Simulation summary

| formula | system | method | remark | ΔE_uptake of the ligand [eV] |
|---|---|---|---|---|
| LaF3(0001) | reaction La* + THF(g) → La(THF)* at a top La atom (originally bonded to 9 F), 1.33 nm² cell | rev-vdW-DF2//r2SCAN+rVV10 | not checked against measurements | -0.81 |
| fluorinated rutile SnO₂(110) slab with 9.3 surface F per nm² | reaction Sn(hfac)3* + F* + Hhfac(g) → Sn(hfac)4* + HF(g) at a top Sn atom (originally bonded to 5 O and 1 F), cell area 1.29 nm² | ωB97M-V//r2SCAN+rVV10 | not checked against measurements; a state may be metastable; crowded by its periodic images; sensitive to the slab's thickness; the last uptake includes an O atom's return to its site | 1.53 |
| beta-ZrF₄ (1̄11) | reaction Zr* + F* + Zn(C2H5)2(g) → Zr(C2H5)* + ZnF(C2H5)(g) at a top Zr atom (originally bonded to 6 F), cell area 1.80 nm² | r2SCAN+rVV10 | not checked against measurements | 1.04 |
| YF₃(010) facet | reaction YCl2* + F* + SiCl4(g) → YCl3* + SiFCl3(g) at a top Y atom (originally bonded to 8 F), cell area 1.66 nm² | ωB97M-V//r2SCAN+rVV10 | not checked against measurements | -0.42 |
| MgF₂(110) facet | reaction Mg(HCOO)* + F* + HCOOH(g) → Mg(HCOO)2* + HF(g) at a top Mg atom (originally bonded to 5 F), cell area 1.58 nm² | r2SCAN+rVV10 | not checked against measurements; a state may be metastable | 0.20 |
| (111)-oriented Cu₂O with a clean surface | reaction Cu* + HCOOH(g) → Cu(HCOO)* + H* (on O) at a top Cu atom (originally bonded to 1 O), cell area 1.24 nm² | rev-vdW-DF2//r2SCAN+rVV10 | not checked against measurements | -1.39 |
| fluorinated (101̄0)-oriented wurtzite ZnO, fluorine areal density 11.9×10¹⁴ cm⁻² | reaction Zn(SCH3)* + F* + CH3SH(g) → Zn(SCH3)2* + HF(g) at a top Zn atom (originally bonded to 4 F and 1 O), cell area 1.34 nm² | ωB97M-V//r2SCAN+rVV10 | not checked against measurements; the surface is metastable, as it has a lower form | -0.20 |
| fluorinated α-Al₂O₃(0001) with 15.3 F/nm² | reaction Al(HCOO)* + F* + HCOOH(g) → Al(HCOO)2* + HF(g) at a top Al atom (originally bonded to 3 O and 3 F), cell area 1.37 nm² | HSE06-D3(BJ)//r2SCAN+rVV10 | not checked against measurements | 0.63 |
| δ-ZnCl₂(100) surface | reaction Zn* + en(g) → Zn(en)* (en = ethylenediamine) at a top Zn atom (originally bonded to 4 Cl), cell area 1.82 nm² | r2SCAN+rVV10 | not checked against measurements | -1.43 |
| NiCl₂(101̄4) facet | reaction Ni(CH3)* + Cl* + CH4(g) → Ni(CH3)2* + HCl(g) at a top Ni atom (originally bonded to 5 Cl), cell area 1.44 nm² | RPBE//r2SCAN+rVV10 | not checked against measurements; another spin state is close in energy; includes a rearrangement of the surface; its electronic state is in doubt | 0.99 |
| α-AlF3(01-12) at its fivefold site | reaction Al* + F* + Hacnac(g) → Al(acnac)* + HF(g) (acnac = 4-iminopent-2-en-2-olate) at a top Al atom (originally bonded to 5 F), 1.92 nm² cell | r2SCAN+rVV10 | not checked against measurements | -1.07 |
| HfF₄(100) facet | reaction Hf(C2H5)* + F* + Zn(C2H5)2(g) → Hf(C2H5)2* + ZnF(C2H5)(g) at a top Hf atom (originally bonded to 6 F), cell area 1.52 nm² | rev-vdW-DF2//r2SCAN+rVV10 | not checked against measurements | 1.50 |